Calculated properties

Formula  Space group  System  Functional  Result
CoGaGe  -  thin film exposing the (110) face, about 10 Å thick (on the ordered crystal's own axes)  AM05  D(E) averaged from about 0.2 eV below to about 0.2 eV above E<sub>F</sub> 0.693 states/eV per atom
(010) orthorhombic NbPd<sub>2</sub> surface  Immm  9.8 Å film  r²SCAN  D(E) averaged from about 0.2 eV below to about 0.2 eV above E<sub>F</sub> 0.840 states/eV per atom
tetragonal GdFe<sub>2</sub>B<sub>2</sub>  I4/mmm  -  r²SCAN  D(E) averaged from about 0.2 eV below to about 0.2 eV above E<sub>F</sub> 0.522 states/eV per atom; spin polarization near E<sub>F</sub> -39.07 %; maximum spin magnetic moment on a single atom 7.122 μB
BaAu4As2  C2/m  -  OFR2  D(E) averaged from about 0.2 eV below to about 0.2 eV above E<sub>F</sub> 0.275 states/eV per atom